Calculated properties

At the r2SCAN on HSE06 geometries level, Mg at the Zn position complexed with an O interstitial in ZnGaInO₄ (P2/m) (Ga and Zn ordered in rows, charge +1, spin 1/2, about Cs symmetry, nucleus: Ga with 5 O at 1.87 to 2.14 Å, 4.49 Å from the atom with the most spin, mean of 2 alike) shows a ⁶⁹Ga quadrupolar coupling constant C_Q of -9.30 MHz and a Voronoi spin population of the atom of 0.000 electrons.

According to r2SCAN on HSE06 geometries, N at the O position complexed with N at the O position in monoclinic Ga₂O₃ (charge -1, spin 1/2, on the O site with 3 Ga at a mean 1.87 Å and the O site with 3 Ga at a mean 1.87 Å, about C2h symmetry, nucleus: Ga with 1 N at 1.90 Å and 5 O at 1.97 to 2.15 Å, 1.9 Å from the atom with the most spin, mean of 2 alike) (remark: this charge is never the stable one) has a ⁶⁹Ga quadrupolar coupling constant C_Q of -34.6 MHz and a Voronoi spin population of the atom of -0.002 electrons.

At the r2SCAN on HSE06 geometries level, Na on Ga's site in wurtzite GaN (P63mc) (charge 0, spin 1, about Cs symmetry, nucleus: Ga with 4 N at 1.93 to 1.94 Å, 1.94 Å from the atom with the most spin, mean of 2 alike, the lower in isotropic coupling's size of 2 such) shows a ⁶⁹Ga quadrupolar coupling constant C_Q of 13.3 MHz and a Voronoi spin population of the atom of -0.008 electrons.